DFT results

## Zr₆Rh₅Cu (space group Immm)
r2SCAN results
lightness (L*): 72
CIE 1976 a* coordinate: 11
color parameter b*: 12
C*: 16

## Ra₃SrSe₄ (space group Cmmm)
r2SCAN+rVV10 results
formation energy per atom: -2.26 eV/atom

## Ag3PSe4 (space group I-42m)
r2SCAN + SOC results
valence-band spin splitting: 6 meV
conduction-band spin splitting: 0.00 meV

## Ba₄N₂ICl (space group R3̄m)
r2SCAN+rVV10 results
average Bader charge of Ba: 1.34 e
average Bader charge of N: -1.86 e
average Bader charge of I: -0.79 e
average Bader charge of Cl: -0.85 e